DFT results

Al2AsSb (R3m), -4.5% uniaxial strain along [0001] by DFT (PBE) => calculated energy gap 0.41 eV
ordered NdAl0.5Ga0.5O3 (R-3, No. 148) by PW91 => calculated energy gap 0.00 eV
ordered Cs0.5Rb0.5AuO2 (Amm2, No. 38) by HSE06@PBE => calculated energy gap 3.30 eV
ZrTi2Zn2Sn2 (Fmmm, No. 69), (010) plane strained biaxially by -2% by DFT (LDA) => calculated energy gap 0.00 eV